Crystal & Space group & System & Functional & Remark & E$_{seg}$ per Cu atom (bulk → relaxed cleavage surface, negative values weaken cohesion) [eV] & Relative shift of the relaxed separation work from the pure-crystal value [%] \\
\hline
Rh (rhodium) & Fm-3m & (111) cleavage through a layer of substitutional Cu on Rh sites, copper sheet concentration 4.0/nm², equivalent to 1 in every 4 primitive planar cells, neutral supercell, split at an interlayer distance of 2.19 Å & RPBE on rescaled r2SCAN geometries & the same calculation in r2SCAN missed its lab check; may be of another magnetic state & -0.32 & -5.5 \\